phonons alone in r²SCAN, at 300 K run on indium zirconium nitride (In2Zr5N3) (R-3m, #166) finished: electron MFP at 300 K (r²SCAN, incl. SOC correction if any) = 4.3 nm, phonon contribution to the electrical resistivity at 300 K at the r2SCAN level, with any spin-orbit coupling (SOC) correction included = 63.97 micro-ohm cm